Simulation summary

With r2SCAN, we obtain for the Zr-Cu-Ga compound Zr2Cu2Ga3 [#63] a net magnetic moment μ of 0.0 μB/atom. Calculations on a (01-12) slab of titanium tin nitride Ti5Sn2N3 [#166] with r2SCAN yield an electron work function of 3.4 eV. Calculations on the manganese tungsten oxide Mn3WO6 [#146] with r2SCAN+U yield a heat of formation of -2.1 eV per atom. With r2SCAN, we obtain for the calcium yttrium bismuth oxide Ca2YBiO6 [#146] a heat of formation of -2.7 eV per atom. With r2SCAN+D4, we obtain for La3AlC3 [Pnma] a mass per unit volume of 6.20 g/cm³, an energy relative to competing phases of 171 meV atom⁻¹ and a density of states at the Fermi level of 0.08 per eV per atom. Calculations on Ni at an interstitial site (Ni_i) in wurtzite-stannite Ag2HgSnS4 with r2SCAN+rVV10, against HSE06's band edges yield a depth of the donor charge transition level from the CBM of 0.26 eV and a deepest defect transition level, from the nearer of the VBM and CBM of 0.26 eV. Calculations on BaAlBO4 [C2] with r2SCAN yield a heat of formation of -3.0 eV per atom. Calculations on the Ba-Ag-In compound Ba2Ag12In7 [#174] with r2SCAN yield a mass per unit volume of 8.35 g/cm³, an energy relative to competing phases of 46 meV atom⁻¹, an E_coh per atom of 2.82 eV per atom and a density of states at the Fermi level of 0.29 per eV per atom. With r2SCAN, we obtain for the barium silver arsenide BaAgAs [#194] a net magnetic moment μ of 0.0 μB/atom. Calculations on the thallium scandium titanium oxide TlScTiO4 [#129] with HSE06 yield a calculated E_gap of 3.0 eV. Calculations on Li at an interstitial site (Li_i) in Ga8SbAs7 [#216] with a hydrogen-like model (on r2SCAN's band mass) (remark: a hydrogen-like estimate) yield a depth of the donor charge transition level from the CBM of 0.01 eV and a deepest defect transition level, from the nearer of the VBM and CBM of 0.01 eV. Calculations on the calcium lanthanum telluride CaLa3Te4 [#65] with r2SCAN+rVV10 yield an elongation of the Wulff shape of 1.05, a flatness of the crystal's equilibrium form of 1.007, a Wulff area fraction of the main facet family of 68 %, an area-weighted mean surface energy from the Wulff construction of 0.56 J/m^2, a nanoparticle formation energy (size 5 nm) of -1.666 eV per atom and a Wadell sphericity of the Wulff polyhedron of 0.81. Calculations on a (01-18) slab of Dy-Cu-Ga compound Dy4Cu3Ga [#166] with r2SCAN yield an electron work function of 3.4 eV. Calculations on the copper tantalum fluoride CuTaF6 [#148] with r2SCAN+rVV10 yield a G of 12 GPa and an elastic modulus (E) of 30 GPa. Calculations on the Gd-Pd-In compound GdPdIn [#62] with r2SCAN yield a bulk elastic modulus of 92 GPa. Calculations on In4Sb3Se [#121] with r2SCAN+rVV10 yield a net magnetic moment μ of 0.0 μB/atom.